First-principles data

With r2SCAN with spin–orbit coupling, we obtain for C10H20N4O4S (P-1) a VB spin splitting of 0.00 meV, a spin-splitting coefficient α_VB of 0.00 eV Å, a spin-splitting energy ΔE (CB) of 0.00 meV and a conduction-band spin-splitting constant α of 0.00 eV Å.
Calculations on Li2SrPH (Cmcm) with r2SCAN with spin–orbit coupling yield a VB spin splitting of 0.00 meV, a spin-splitting coefficient α_VB of 0.00 eV Å, a spin-splitting energy ΔE (CB) of 0.00 meV and a conduction-band spin-splitting constant α of 0.00 eV Å.
Calculations on C6H5NO7PbS (P-1) with r2SCAN with spin–orbit coupling yield a VB spin splitting of 0.00 meV, a spin-splitting coefficient α_VB of 0.00 eV Å, a spin-splitting energy ΔE (CB) of 0.00 meV and a conduction-band spin-splitting constant α of 0.00 eV Å.
Calculations on CsNaHfSe3 (Cmcm) with r2SCAN with spin–orbit coupling yield a VB spin splitting of 0.00 meV, a spin-splitting coefficient α_VB of 0.00 eV Å, a spin-splitting energy ΔE (CB) of 0.00 meV and a conduction-band spin-splitting constant α of 0.00 eV Å.